| Formula | Space group | Functional | ΔE<sub>f</sub> [eV/atom] |
|---|---|---|---|
| NaNbMoO6 | P21 | r2SCAN | -2.44 |
| GaF<sub>2</sub> | Cmc2<sub>1</sub> | r2SCAN | -2.43 |
| AuGaP<sub>4</sub> | C222<sub>1</sub> | r2SCAN | -0.17 |
| ZrV<sub>2</sub>O<sub>6</sub>F<sub>2</sub> | P-3m1 | r2SCAN | -2.99 |